Calculated properties

NaGdAg8Cd2Sn4Se8S8 [C2, no. 5] by r2SCAN+rVV10 (remark: the magnetic order is undecided) => total magnetic moment per atom 0.22 Bohr magnetons per atom
Mg6Cu16Si7 [Fm-3m] by r²SCAN => total magnetic moment per atom 0.00 Bohr magnetons per atom
MgF2 [P2/m, no. 10] by PBEsol => total magnetic moment per atom 0.00 Bohr magnetons per atom
MgTe [F-43m, no. 216] by r2SCAN+rVV10 => total magnetic moment per atom 0.00 Bohr magnetons per atom
Bi2IrO6 [P42/mnm] by r²SCAN => total magnetic moment per atom 0.00 Bohr magnetons per atom
Pb16PdZr15O48 [R3, no. 146] by HSE06 => total magnetic moment per atom 0.00 Bohr magnetons per atom
YPt5Sb [R-3] by r²SCAN => total magnetic moment per atom 0.00 Bohr magnetons per atom
Hg3S2F2 [I213, no. 199] by r²SCAN => total magnetic moment per atom 0.00 Bohr magnetons per atom
Re5Fe2Al3Sb2 [I4mm, no. 107] by r²SCAN (remark: the magnetic order is undecided) => total magnetic moment per atom 0.00 Bohr magnetons per atom
CuPdSi2O6 [Pmma] by r2SCAN+U+rVV10 => total magnetic moment per atom 0.00 Bohr magnetons per atom
Sc2ON [R-3m, no. 166] by r²SCAN => total magnetic moment per atom 0.00 Bohr magnetons per atom
ThSn2S4 [I4/mmm, no. 139] by HSE06+D3 => total magnetic moment per atom 0.00 Bohr magnetons per atom
IrPtZnAl [F-43m, no. 216] by r²SCAN => total magnetic moment per atom 0.00 Bohr magnetons per atom
Bi2Th2O7 [Fd-3m, no. 227] by r²SCAN => total magnetic moment per atom 0.00 Bohr magnetons per atom
Rb3Na2CuSb2 [R-3m, no. 166] by r2SCAN+rVV10 => total magnetic moment per atom 0.00 Bohr magnetons per atom
Cs12Ag5BiAuTa5Te22Se2 [C2] by r2SCAN+rVV10 => total magnetic moment per atom 0.00 Bohr magnetons per atom
Co7Ge4 [P63/mmc] by r²SCAN => total magnetic moment per atom 0.56 Bohr magnetons per atom
Zn75In4Cr25N104 [P1, no. 1] by r²SCAN => total magnetic moment per atom 0.00 Bohr magnetons per atom
ZrCu4Ag [F-43m, no. 216] by r²SCAN => total magnetic moment per atom 0.00 Bohr magnetons per atom
Ba3PtO4 [Cmm2] by r²SCAN => total magnetic moment per atom 0.00 Bohr magnetons per atom
InBAs2 [I-42d] by r2SCAN+rVV10 => total magnetic moment per atom 0.00 Bohr magnetons per atom
CaAlGeN3 [Cc] by r2SCAN+rVV10 => total magnetic moment per atom 0.00 Bohr magnetons per atom
Ta37Se30 [Pm, no. 6] by r2SCAN+D4 (remark: the magnetic order is undecided) => total magnetic moment per atom 0.01 Bohr magnetons per atom
KCuHfSe3 [P21/m, no. 11] by HSE06 => total magnetic moment per atom 0.00 Bohr magnetons per atom
Nb7V8AsO32 [P1, no. 1] by HSE06 (remark: the magnetic order is undecided) => total magnetic moment per atom 0.17 Bohr magnetons per atom
PbMg11Te12 [P3m1] by r²SCAN => total magnetic moment per atom 0.00 Bohr magnetons per atom
CaCu2Sn [Fm-3m, no. 225] by r²SCAN => total magnetic moment per atom 0.00 Bohr magnetons per atom
Zr2Pd9Hg [P4/mmm, no. 123] by r²SCAN => total magnetic moment per atom 0.00 Bohr magnetons per atom
Cu5Au3Te [Cmcm, no. 63] by r²SCAN => total magnetic moment per atom 0.00 Bohr magnetons per atom
Nb2Mn2Co4Sb3As [C2, no. 5] by r²SCAN => total magnetic moment per atom 0.67 Bohr magnetons per atom
SrNi2AlSi [P4/nmm] by r²SCAN => total magnetic moment per atom 0.00 Bohr magnetons per atom
CeIr3B [Cm] by r²SCAN (remark: the magnetic order is undecided) => total magnetic moment per atom 0.07 Bohr magnetons per atom